DFT results

DFT (PBEsol) run on NaGa4 (I4/mmm), neutral B interstitial, 25-atom cell finished: D(E) averaged from about 0.4 eV below to about 0.4 eV above E_F = 0.278 states/eV per atom
rev-vdW-DF2 run on TaPtS₃Se (P3m1, No. 156) finished: D(E) averaged from about 0.4 eV below to about 0.4 eV above E_F = 0.296 states/eV per atom
DFT (PBE) run on TiWN (P31m), neutral W-on-Ti antisite, 27-atom cell finished: D(E) averaged from about 0.4 eV below to about 0.4 eV above E_F = 0.488 states/eV per atom
DFT (PBEsol) run on Sn₂Si₃ (R3m, No. 160), P-on-Si substitution (site 4 of 6), 5.56% P (remark: doubtful) finished: D(E) averaged from about 0.4 eV below to about 0.4 eV above E_F = 0.234 states/eV per atom
DFT (PBEsol) run on PdZnAl6 (Pmmm) finished: D(E) averaged from about 0.4 eV below to about 0.4 eV above E_F = 0.347 states/eV per atom
DFT-LDA run on Si₇C (P4̄3m, No. 215) finished: D(E) averaged from about 0.4 eV below to about 0.4 eV above E_F = 0.088 states/eV per atom
DFT (PBE) run on Si₃CGe₂ (Cm, No. 8), neutral vacant Si site (next to 2 C), 30-atom cell finished: D(E) averaged from about 0.4 eV below to about 0.4 eV above E_F = 0.251 states/eV per atom
WC run on HfWTi₂O₈ (Pmm2, No. 25), vanadium-on-Ti substitution (site 1 of 2), 1 in 4 finished: D(E) averaged from about 0.4 eV below to about 0.4 eV above E_F = 0.413 states/eV per atom, spin polarization P close to the Fermi level = 18.10 %, net spin magnetisation per cell = 1.952 Bohr magnetons, largest local magnetic moment (spin contribution) = 1.478 Bohr magnetons
DFT-LDA run on HfZrNbS₆ (Cm, No. 8), P-on-S substitution (next to 1 Nb and 2 Zr), 16.7% P finished: D(E) averaged from about 0.4 eV below to about 0.4 eV above E_F = 0.197 states/eV per atom
DFT (PBE) run on Ag3Sb (Pmm2) finished: D(E) averaged from about 0.4 eV below to about 0.4 eV above E_F = 0.306 states/eV per atom
DFT (PBEsol) run on Pt2Si (I4/mmm), Al substituting for Si, 1 in 8 finished: D(E) averaged from about 0.4 eV below to about 0.4 eV above E_F = 0.283 states/eV per atom
DFT (PBE) run on SnSi₃Ge₄ (P3m1, No. 156), neutral vacant Ge site (next to 1 Ge and 3 Sn), 32-atom cell finished: D(E) averaged from about 0.4 eV below to about 0.4 eV above E_F = 0.201 states/eV per atom
DFT (PBE) run on Nb₂VCN₂ (I4/mmm, No. 139) finished: D(E) averaged from about 0.4 eV below to about 0.4 eV above E_F = 0.544 states/eV per atom
GFN1-xTB (tight binding) run on SnSi4C3Ge2 (R3m), As substituting for Ge (site 1 of 2), 1 in 8 finished: D(E) averaged from about 0.4 eV below to about 0.4 eV above E_F = 0.104 states/eV per atom
RPBE run on TaNbC₂ (P3m1, No. 156), neutral vacant Ta site, 36-atom cell finished: D(E) averaged from about 0.4 eV below to about 0.4 eV above E_F = 0.587 states/eV per atom
DFT (r2SCAN) run on Ba₃Sr₃GaBiO₂ (P4̄m2, No. 115), neutral vacant Ba site (14-fold site), 30-atom cell finished: D(E) averaged from about 0.4 eV below to about 0.4 eV above E_F = 0.278 states/eV per atom